Calculated properties

* YPt$_2$In(10$\bar{1}$1) (space group P6$_3$/mmc): DFT (r2SCAN) vacuum work function 3.3 eV
* ThSnGe(001) (space group Cmcm): r2SCAN+rVV10 vacuum work function 3.9 eV
* Sc$_2$TaB$_6$(21$\bar{3}$1) (space group P6/mmm): r2SCAN+rVV10 vacuum work function 3.7 eV
* TiNb$_2$O$_6$(10$\bar{1}$0) (space group P321): DFT (r2SCAN) vacuum work function 4.2 eV
* WAl(221) (space group Fd$\bar{3}$m): DFT (r2SCAN) vacuum work function 4.7 eV
* SrCeIr$_4$Ge$_4$(001) (space group P4/mmm): DFT (r2SCAN) vacuum work function 1.7 eV
* SrMg$_3$Ga$_2$(001) (space group C2/m): DFT (r2SCAN) vacuum work function 2.7 eV
* Th$_2$NiRu(20$\bar{1}$) (space group P2$_1$/m), NM calculation: DFT (r2SCAN) vacuum work function 2.8 eV